Calculated properties

| formula | case | method | remark | result |
|---|---|---|---|---|
| amorphous Al2O3 with 7.2 OH per nm² | reaction SiH3Me → SiH2Me* + H* (SiH3Me = methylsilane), 1.11 nm² cell | rev-vdW-DF2//r²SCAN+rVV10 | r2SCAN+rVV10 missed its lab check on barriers; one patch of a glass that a learned potential made; the slab has a lower form | ETS − E(separated reactants) 0.54 eV |
| clean W(110) surface | reaction MeSO3H → CH3O3S* + H* (by C-H scission; MeSO3H = methanesulfonic acid), 1.13 nm² cell | rev-vdW-DF2//r²SCAN+rVV10 | r2SCAN+rVV10 missed its lab check on barriers; a lower path may exist | ETS − E(separated reactants) -0.42 eV |
| clean Ru(0001) surface | reaction [C2H3O2]* + Hf(NMe2)4 → NMe2* + [C2H3O2]Hf(NMe2)3* (Hf(NMe2)4 = tetrakis(dimethylamido)hafnium) at a full inhibitor layer of acetic acid (bound by AcOH → C2H3O2* + ½ H2; 7.6 per nm²), less one molecule per cell,, 1.57 nm² cell | r²SCAN+rVV10 | not checked against measurements | ETS − E(separated reactants) 1.29 eV; activation energy from the adsorbed state 1.91 eV |
| bare Mo(110) | reaction MoCl5 → MoCl4* + Cl* at a full inhibitor layer of HCOOH (bound by HCOOH → CHO2* + ½ H2; 7.2 per nm²), less one molecule per cell,, 1.54 nm² cell | r²SCAN+rVV10 | not checked against measurements; from a constrained structure, not a true saddle; the inhibitors move aside, over an unknown barrier | ETS − E(separated reactants) -1.79 eV; activation energy from the adsorbed state 1.00 eV |